Calculated properties

MnNiO4V (Cmcm) was studied in PBE+U, where its enthalpy of formation equals -1.82 eV per atom.
MgZn3O4 (Pm) was studied in DFT-PBE, where its volume per atom equals 12.3 A^3/atom.